Calculated properties

MgS₂ (Pnnm) by HISS+SOC => calculated electronic band gap 3.67 eV
MoPt₂Se₄Te₂ (C2/m) by rev-vdW-DF2 (remark: doubtful: it includes the strain energy of another functional's geometry) => ΔHf -0.20 eV per atom
ordered Ga₀.₂₅Al₀.₇₅As₀.₅P₀.₂₅Sb₀.₂₅ (Pm), +1% biaxial strain parallel to (001) by DFT-HSE06 => longest As bond length in the first coordination shell 2.520 angstrom, lattice strain perpendicular to the (001) planes -0.480 %
La₃Zn₂Si (P4/mmm) by HSE03 => calculated electronic band gap 0.00 eV